Formula & Space group & System & Method & Substitution energy [eV] \\
\hline
Y2AuZn3Ga4 & No. 21 & Al atom occupying a Ga lattice site (Al_Ga) (site 1 of 3), 1 in every 12 substituted & DFT-r2SCAN & 0.04 \\